Calculated properties

RPBE run on Fe2PrSi2 in I4/mmm, compare: elements (remark: 4f moments left out) finished: maximum atomic moment m_max at the RPBE level = 0.00 Bohr magnetons
RPBE run on InTm2 in P63/mmc, compare: mixture (remark: 4f moments left out) finished: maximum atomic moment m_max at the RPBE level = 0.00 Bohr magnetons